Within PET-OMAD-S (machine-learned potential), AuAgSe4 (space group P2/c) is found to have a formation energy from the elements of -0.06 eV atom⁻¹.

Ca1 Ni3 Si6 Sr2 (space group #12) was studied in hybrid DFT (HSE06), where its formation energy from the elements equals -0.56 eV atom⁻¹.